DFT results

Q: What does PET-OMat-S (machine-learned potential) give for DyLiCs₂Br₆ in #123?
A: The elastic constant C44 is 9.80 GPa, the highest zone-centre vibration of the computed cell is 185.6 cm⁻¹, the Poisson's ratio (Hill average) is 0.255, the longitudinal speed of sound in a polycrystal is 2.535 km/s, the transverse speed of sound in a polycrystal is 1.454 km/s and the elastic Debye temperature is 145.7 K.

Task: estimate the PET-OMat-S (machine-learned potential) result for Mg8LaSb6 in R-3.
Answer: elastic constant C44 22.30 GPa, Poisson's ratio (Hill average) 0.304, longitudinal speed of sound in a polycrystal 3.914 km/s, transverse speed of sound in a polycrystal 2.078 km/s and elastic Debye temperature 228.1 K